{"compound": "hydroxylated wurtzite ZnO(0001) with a bridging OH density of 5.6 × 10¹⁴ cm⁻²", "system": "surface Zn atom (bonded to 4 O; 1.3 Å below the adsorbate-free surface's top heavy atom; one of 3 alike) beside intact adsorbed Mo(CO)6, coverage 0.92 per nm²", "method": "r²SCAN ΔSCF on r²SCAN+rVV10 geometries", "remark": "its lab check passed, but had no case like this; the slab has an unscreened polarization field; a bond of the surface opens", "screening component of the substrate-referenced zinc 2p3/2 binding-energy shift [eV]": 0.26}